Computed values

AuBiO2 (C2/m)
functional: MACE-MPA-0 (machine-learned potential)
remark: without LO-TO splitting
highest-frequency Γ mode without LO–TO splitting: 507 cm-1

Ba2Pb2As2O (I4/mmm)
functional: PBEsol
remark: without LO-TO splitting
highest-frequency Γ mode without LO–TO splitting: 210 cm-1

ordered SrMgSi0.5Ge0.5 (Pmc21)
functional: MACE-MPA-0 (machine-learned potential)
remark: without LO-TO splitting
highest-frequency Γ mode without LO–TO splitting: 247 cm-1

ordered In0.6Ga0.2Al0.2N (R3m), -3% biaxial strain parallel to (10-10)
functional: PBEsol
remark: without LO-TO splitting
highest-frequency Γ mode without LO–TO splitting: 796 cm-1

HfZrZnIn (I4/mmm), under an applied pressure of 15 GPa
functional: PET-MAD-S 1.6 (machine-learned potential)
remark: without LO-TO splitting
highest-frequency Γ mode without LO–TO splitting: 247 cm-1

In2N (P63mc)
functional: HSE12
remark: without LO-TO splitting
highest-frequency Γ mode without LO–TO splitting: 357 cm-1

Sb2Se2Te (R-3m), -3% uniaxial strain along [11-20], other dimensions held
functional: LDA
remark: without LO-TO splitting
highest-frequency Γ mode without LO–TO splitting: 198 cm-1

ScNbAl4 (F-43m)
functional: optB88-vdW
remark: without LO-TO splitting
highest-frequency Γ mode without LO–TO splitting: 506 cm-1

Rb2CuAuC4 (Pmmm), under an applied pressure of 0.5 GPa
functional: HSE06
remark: without LO-TO splitting
highest-frequency Γ mode without LO–TO splitting: 2088 cm-1

RuCoAl (Cmcm)
functional: PBEsol
remark: without LO-TO splitting
highest-frequency Γ mode without LO–TO splitting: 416 cm-1

Ba2Sb (Fm-3m)
functional: HSE06
remark: without LO-TO splitting
highest-frequency Γ mode without LO–TO splitting: 106 cm-1

CoMo3 (Immm)
functional: HISS
remark: without LO-TO splitting
highest-frequency Γ mode without LO–TO splitting: 273 cm-1